First-principles data

formula  symmetry  method  net magnetic moment μ [μB/atom]
MgNb3S6  P63/mcm  r²SCAN+rVV10  0.0
YZr2V3N3  Pmm2  DFT-r2SCAN  0.0
Ge12Si11  Pm-3n  r²SCAN+rVV10  0.0
Ti4NbN5  P6_3/mmc  DFT-r2SCAN  0.0